trigonal Na$_{3}$AmBi$_{2}$ (P$\bar{3}$m1) | r2SCAN+rVV10 | density of states at the Fermi energy including spin-orbit interaction: 0.55 per eV per atom